First-principles data

| formula | space group | system | theory | calculated band-gap energy [eV] | measured |
|---|---|---|---|---|---|
| BN | F-43m | -3% uniaxial strain along [110] | LDA | 4.14 | unstrained BN (cubic, F-43m): band gap = 6.4 eV |
| tetragonal ordered InP0.5As0.5 | P-4m2 | - | HSE06@PBE | 0.77 | - |
| cubic O1 Zn1 | F-43m | at a pressure of 3 GPa | PBE0@PBE | 3.23 | O1 Zn1 (zinc blende, F-43m) at ambient pressure: band gap = 3.27 eV |
| IrAu | P-6m2 | - | BLYP | 0.00 | - |
| HfWN2 | P-6m2 | - | GGA-PBEsol | 0.00 | - |
| antifluorite Na2S | Fm-3m | ε_biax = +2% in the (001) plane, all other strains zero | LDA | 2.39 | - |
| K2HF | P4/mmm | - | GW (G0W0@PBEsol) | 6.87 | - |
| tetragonal Ag1 Cu2 Ni1 | P4/mmm | - | AM05 | 0.00 | - |
| rhombohedral Mg1 O3 Sn1 | R-3 | cell parameters taken from MgTiO3 | HSEsol | 5.14 | Mg1 O3 Sn1 (phase not stated): optical gap = 3.38 eV (film, direct allowed, spray-deposited from 1:1 Mg:Sn solution, annealed at 500 C, Tauc plot) |
| epsilon-TiH2 | - | - | r2SCAN+rVV10 | 0.00 | TiH2 (phase not stated): band gap = 0 eV (a metal, no gap) |
| In1 P1 | - | biaxially strained by -0.75% in the (111) plane | GW (G0W0@PBEsol) | 1.20 | unstrained In1 P1 (sphalerite, F-43m): band gap = 1.35 eV (at Γ) |
| rhombohedral Al1 As2 B1 | R3m | - | GLLB-SC | 0.91 | - |